Computed values

Bi2FeAlO6 in P4/mmm was studied in GGA-PBEsol, where its D(E) averaged from about 0.2 eV below to about 0.2 eV above EF equals 0.309 states/eV per atom and its electron spin polarization in an energy window around EF equals -58.55 %.
Within LDA (VWN), TiSSe in R3m (remark: doubtful) is found to have a D(E) averaged from about 0.2 eV below to about 0.2 eV above EF of 0.363 states/eV per atom.
Within LDA, Zn2SSe in P4/mmm (at 2 GPa) is found to have a D(E) averaged from about 0.2 eV below to about 0.2 eV above EF of 0.240 states/eV per atom and an average vF of 4.303 10⁵ m/s.
Within r²SCAN, CoAg3 in Pmmm is found to have a D(E) averaged from about 0.2 eV below to about 0.2 eV above EF of 0.494 states/eV per atom, an electron spin polarization in an energy window around EF of -46.44 % and a maximum spin magnetic moment on a single atom of 2.077 μ_B.
Ni3Pd3Sn2 in Pmm2 (on the lattice of Ni3Cu3Sn2) was studied in r²SCAN, where its D(E) averaged from about 0.2 eV below to about 0.2 eV above EF equals 0.444 states/eV per atom.
Within GGA-PBEsol, WReS4 in Cm (under biaxial strain of +1.5% in the (100) plane) is found to have a D(E) averaged from about 0.2 eV below to about 0.2 eV above EF of 0.497 states/eV per atom.
1T-TaSe2 (under biaxial strain of -2% in the (0001) plane) was studied in PBE+D3(BJ), where its D(E) averaged from about 0.2 eV below to about 0.2 eV above EF equals 0.452 states/eV per atom, its average vF equals 6.297 10⁵ m/s, its E(ε) − E(0) equals 9.022 meV atom⁻¹ and its mean in-plane stress (negative in compression) equals -3.578 GPa.
PtCoB2 in I-4m2 (+0.5% biaxial strain in the (001) plane) was studied in RPBE, where its D(E) averaged from about 0.2 eV below to about 0.2 eV above EF equals 0.286 states/eV per atom, its E(ε) − E(0) equals 0.294 meV atom⁻¹ and its mean in-plane stress (negative in compression) equals 1.246 GPa.
Within GGA-PBE, Hf2CoNi3Si4 in C222 (under biaxial strain of -1.5% in the (100) plane) is found to have a D(E) averaged from about 0.2 eV below to about 0.2 eV above EF of 0.532 states/eV per atom, an electron spin polarization in an energy window around EF of -1.36 %, a maximum spin magnetic moment on a single atom of 0.542 μ_B, an E(ε) − E(0) of 6.573 meV atom⁻¹ and a mean in-plane stress (negative in compression) of -5.022 GPa.
Within LDA, Co3Sn3Si in Cm is found to have a D(E) averaged from about 0.2 eV below to about 0.2 eV above EF of 0.590 states/eV per atom.
TaNbAsP in Imm2 (+3% [100] uniaxial strain) was studied in GGA-PBEsol (remark: doubtful: the k-mesh, or the interpolation on it, may be too coarse), where its D(E) averaged from about 0.2 eV below to about 0.2 eV above EF equals 0.161 states/eV per atom and its average vF equals 3.183 10⁵ m/s.
Within GGA-PBEsol, beta-LiAg in Pm-3m is found to have a D(E) averaged from about 0.2 eV below to about 0.2 eV above EF of 0.294 states/eV per atom.